[DFT-r2SCAN] N on O's site with added F near the interface of amorphous HfO2 on amorphous In2O3, 0.6 Å into the amorphous In2O3 from interface 1 (remark: one site in one model; one charge is only metastable; the glass itself may hold the carrier; includes a wider rearrangement of the stack; its depth differs with its charge; the same calculation in HSE06 missed its lab check): transition level above valence band of amorphous In2O3 (+2/+1) = 1.33 eV, transition level above valence band of amorphous In2O3 (+1/0) = 1.32 eV, transition level above valence band of amorphous In2O3 (0/-1) = 1.46 eV